Fe$_{3}$Al$_{2}$Si$_{4}$(001) [Cmcm] on top of HfS$_{2}$(0001) [P$\bar{3}$m1]; r2SCAN+rVV10; closest atomic contact across the interface: 2.27 angstrom; dipole potential step across the interface: -1.19 eV
P4/nmm LaOF(101) on Im-3m Mo(110); r2SCAN+rVV10 (remark: this method missed its lab check); static ε$_{zz}$ of the film (z along the normal): 13.7
a-Si$_{0.9}$Zn$_{0.1}$O$_{1.9}$–InGaP$_{2}$ interface; r²SCAN (remark: a learned potential made the glass; this method failed its lab check); insulator density: 2.321 g/cc; ion-clamped dielectric constant of the insulator: 2.149
film of InGaP$_{2}$(112) [P$\bar{4}$m2] [zincblende (110)] on AlInAs$_{2}$(100) [P$\bar{4}$m2] [zincblende (110)], fit 4; r2SCAN+rVV10 (remark: not checked against measurements); VBO (InGaP$_{2}$ − AlInAs$_{2}$): -0.23 eV; CBO (InGaP$_{2}$ − AlInAs$_{2}$): 0.02 eV
R-3c Fe2O3(0001) on P63mc CdSe(0001)A; r2SCAN+rVV10; ideal work of separation: 1.11 J/m2; closest atomic contact across the interface: 2.34 angstrom; dipole potential step across the interface: -0.77 eV
P63/mmc Co(0001) on R-3m CdCl2(0001); r2SCAN+rVV10 with HSE06 band edges (remark: this method failed a lab check: a barrier's change between two metals on one substrate); φ$_{Bn}$: 0.24 eV; φ$_{Bp}$: 4.62 eV
I-42d MgSiAs2(001) on I-42d CdGeAs2(100), fit 3; HSE (remark: not checked against measurements); VBO (MgSiAs$_{2}$ − CdGeAs$_{2}$): -0.36 eV; CBO (MgSiAs$_{2}$ − CdGeAs$_{2}$): 0.94 eV
Ni2In on β-Ga2O3(001); r²SCAN; interface energy: 1.11 J/m2
film of SrTiO$_{3}$(100) [Pm$\bar{3}$m] on PbSe(100) [Fm$\bar{3}$m]; r2SCAN+rVV10 with HSE06 band edges; VBO (SrTiO$_{3}$ − PbSe): -2.67 eV
WSi$_{2}$ on GaAs(110); r2SCAN with HSE06 band edges (remark: this method failed a lab check: a barrier's change between two contacts on one III–V crystal; this method failed a lab check: a barrier's change between two nitrides or other such compounds on Si or Ge); φ$_{Bn}$: 0.59 eV; φ$_{Bp}$: 0.63 eV [experiment: WSi2 on GaAs: Schottky barrier for electrons 0.7 eV (sputtered WSi2 under Ti-Pt-Au, ideality 1.4)]
CuAu$_{3}$(111) [Pm$\bar{3}$m] on top of BaPdS$_{2}$(110) [Cmcm]; r2SCAN+rVV10; closest atomic contact across the interface: 2.33 angstrom; dipole potential step across the interface: 1.92 eV
Al(001) on MgF2(100) (rutile structure); r2SCAN+rVV10 with HSE06 band edges; φ$_{Bn}$: 2.61 eV